Computed values

- amorphous gallium zinc oxide with an atomic Ga:Zn ratio of 2:1, H atom (neighbours Zn at 1.66 Å (which has 3 O), Ga at 1.83 Å (4 O); nearest O at 2.40 and 2.54 Å) at an O vacancy holding one H (charge 0; as H on metal; the missing O was bonded to 2 Ga and 2 Zn; nearest metals Zn at 1.9 Å, Ga at 2.0 Å, Zn at 2.4 Å, Ga at 2.4 Å and Zn at 3.4 Å): DFT-r2SCAN (remark: not checked against measurements; a learned potential made the glass; it may ionize in a larger cell; this form is never the stable one in HSE06) isotropic part of the ¹H hyperfine tensor 66.3 MHz, ¹H hyperfine coupling tensor principal component (smallest in magnitude) 63.5 MHz, intermediate-magnitude principal value of the ¹H hyperfine tensor 65.0 MHz, largest-magnitude eigenvalue of the ¹H hyperfine matrix 70.5 MHz
- amorphous In-Ga-Zn oxide (In:Ga:Zn = 1:4:1), H atom (neighbours Ga at 1.82 Å (which has 4 O), Ga at 1.85 Å (5 O); nearest O at 2.64 and 2.69 Å) at an O vacancy holding one H (charge 0; as H on metal; the missing O was bonded to 2 Ga; nearest metals Ga at 1.7 Å, Ga at 2.1 Å, Ga at 2.7 Å, Zn at 2.8 Å and Zn at 3.1 Å): HSE06 on r2SCAN geometries (remark: not checked against measurements; a learned potential made the glass; it may ionize in a larger cell; this form is never the stable one in HSE06) isotropic part of the ¹H hyperfine tensor 124 MHz, ¹H hyperfine coupling tensor principal component (smallest in magnitude) 116 MHz, intermediate-magnitude principal value of the ¹H hyperfine tensor 117 MHz, largest-magnitude eigenvalue of the ¹H hyperfine matrix 137 MHz